Calculated properties

trigonal Y2O2(CN2) (P-3m1) by DFT-r2SCAN -> energy of formation -2.40 eV per atom
orthorhombic Ba(NO3)Cl (Pnma), yttrium at the barium position (YBa) by DFT-HSE06 (remark: further charges may be stable) -> transition level above valence band (+1/-1) 3.67 eV, transition level below conduction band (+1/-1) 1.23 eV
orthorhombic As2O5, fluorine at the oxygen position (FO), Wyckoff 4a, (x, y, z) = (0.1, 0.32, 0.54), μ_i fixed by the compound's decomposition products by r2SCAN with HSE06 band edges (remark: further charges may be stable) -> formation energy with Fermi level at valence band top (charge +1) -2.06 eV, formation energy with Fermi level at valence band top (charge -1) 4.97 eV
trigonal Ba3CoNb2O9(0001) surface (P-3m1), terminated by a half-occupied layer of Co, with BaO3 beneath, from the bulk band edges by r2SCAN+U -> ionization potential 3.97 eV
tetragonal ordered Hf0.2Zr0.8N(310) surface (I4/m), HfZr4N5-terminated, with HfZr4N5 beneath by DFT-r2SCAN -> surface energy 1.58 J/m²
Mn5Si3-type Zr5Si3 (P63/mcm), cobalt dissolved at low concentration by DFT-r2SCAN (remark: it replaces Si) -> heat of solution at saturation 1.13 eV, change of volume -0.9 Å³ per solute atom, solute moment 1.4 μB
skutterudite CoP3, sulfur at the phosphorus position (SP), optimal growth conditions for forming the defect by r2SCAN with HSE06 band edges (remark: further charges may be stable) -> formation energy with Fermi level at valence band top (charge +1) 1.00 eV, formation energy with Fermi level at valence band top (charge -1) 1.05 eV
rhombohedral CdInAsS (R3m), fluorine at the sulfur position (FS), optimal growth conditions for forming the defect by r2SCAN+rVV10 with HSE06 band edges (remark: further charges may be stable) -> formation energy with Fermi level at valence band top (charge +1) 0.33 eV, formation energy with Fermi level at valence band top (charge -1) 2.08 eV
theta-Al2O3, vacancy–hydrogen complex (V_Al–H_i) by DFT-r2SCAN (remark: v_Al(-3) may not be converged) -> binding energy (positive if they attract) (v_Al(-3) + H_i(+1) → v_Al–H_i(-2)) 3.14 eV
elpasolite Cs2NaErCl6, magnesium at the erbium position (MgEr) by r2SCAN+rVV10 with HSE06 band edges (remark: further charges may be stable) -> unpaired electrons outside 4f shells (charge 0) 1, unpaired electrons outside 4f shells (charge -1) 0.00
AgBS2 (R3c), Si on B's site by r2SCAN with HSE06 band edges -> zero phonon line (hole capture at charge 0) 1.55 eV, relaxation energy (hole capture at charge 0) 0.91 eV, mean phonon energy (hole capture at charge 0) 25 meV, lower bound on the Huang Rhys factor (hole capture at charge 0) 36.9, classical barrier to nonradiative capture (hole capture at charge 0) 0.11 eV, emission peak if radiative (hole capture at charge 0) 0.64 eV
Mg2CdSeS2 (Cmc21), N on S's site by r2SCAN+rVV10 with HSE06 band edges -> zero phonon line (electron capture at charge 0) 2.57 eV, relaxation energy (electron capture at charge 0) 0.50 eV, mean phonon energy (electron capture at charge 0) 37 meV, lower bound on the Huang Rhys factor (electron capture at charge 0) 13.6, classical barrier to nonradiative capture (electron capture at charge 0) 2.10 eV, emission peak if radiative (electron capture at charge 0) 2.06 eV
orthorhombic BaLa2S4(102) surface (Pnma), BaS-terminated, with Ba beneath by r2SCAN+rVV10 -> outer atoms move out from slab middle (S) 0.08 Å, outer atoms move out from slab middle (Ba) -0.24 Å
monoclinic KC6HO4Cl2·2H2O(10-1) surface (P21/c), H-terminated, with O (out of CO), H (out of CHO2), KHO (out of KHOCl), Cl (out of KHOCl), H, CO, CHO2, CH2OCl, C, C2O, C2O, C, CH2OCl, CO2 (out of CHO2), C (out of CO) and KHOCl beneath, from the bulk band edges by DFT-HSE06 -> electron affinity 4.07 eV
rhombohedral La6MoO12 (R-3), molybdenum self-interstitial (Mo_i) by r2SCAN with HSE06 band edges (remark: further charges may be stable) -> transition level above valence band (+3/+2) 2.66 eV, transition level below conduction band (+3/+2) 1.06 eV
Nb3Te4 (P63/m), dilute Rh solute by r2SCAN+rVV10 (remark: it replaces Nb; with a chemical potential of -0.65 eV for the replaced atom) -> heat of solution from its element 0.32 eV